With r²SCAN+D3(BJ), we obtain for Sb2SSeTe (space group R3m) (remark: doubtful: it includes the strain energy of another functional's geometry) a heat of formation of -0.2 eV per atom.

With SCAN, we obtain for trigonal ordered MgS0.5Se0.5 (space group #156) (remark: doubtful: it includes the strain energy of another functional's geometry) a heat of formation of -1.5 eV per atom.

Calculations on hexagonal niobium(IV) selenide (space group #194) with PBE+D3(BJ) yield a heat of formation of -0.8 eV per atom.

With PET-OMAD-S (machine-learned potential), we obtain for cubic cadmium lead selenide CdPb3Se4 (space group #221) a heat of formation of -0.5 eV per atom.

With PET-MAD-S 1.6 (machine-learned potential), we obtain for CuPt-ordered In2PAs (space group R3m) a heat of formation of -0.4 eV per atom.

With PBE+D3(BJ), we obtain for monoclinic In3Al2GaS3Se3 (space group #8) a heat of formation of -0.6 eV per atom.

With optB86b-vdW, we obtain for orthorhombic iridium rhodium platinum oxide IrRhPt2O8 (space group #71) (remark: doubtful: it includes the strain energy of another functional's geometry) a heat of formation of -0.8 eV per atom.

With PET-OMat-S (machine-learned potential), we obtain for orthorhombic Al2GaP2As (space group #44) a heat of formation of -0.5 eV per atom.

With r2SCAN, we obtain for tetragonal cesium thallium tin chloride CsTl3Sn2Cl12 (space group #115) a heat of formation of -1.4 eV per atom.

With LDA, we obtain for a sheet of monoclinic V2PAsS6 (space group #8) (layer number N = 1) (remark: doubtful: it includes the strain energy of another functional's geometry) a heat of formation of -0.6 eV per atom.

With PBEsol, we obtain for Al2InGaAs2Sb2 (space group Pmm2) a heat of formation of -0.2 eV per atom.

With PBEsol, we obtain for trigonal tin silicide SnSi5 (space group #156) (remark: doubtful: it includes the strain energy of another functional's geometry) a heat of formation of 0.1 eV per atom.

Calculations on rhombohedral MgCdAl3InS8 (space group #160) with LAK (remark: doubtful: it includes the strain energy of another functional's geometry) yield a heat of formation of -1.2 eV per atom.

With PBEsol, we obtain for ZrTi4N5 (space group I4/m) a heat of formation of -1.9 eV per atom.

Calculations on Mg3NiC4 (space group Immm) with SevenNet-0 (machine-learned potential) (remark: doubtful: it relaxed to a cell whose proportions differ from the given one's by over 8%) yield a heat of formation of 0.1 eV per atom.

With PET-OMat-S (machine-learned potential), we obtain for hexagonal CaPd5 intermetallic (space group #191) a heat of formation of -0.4 eV per atom.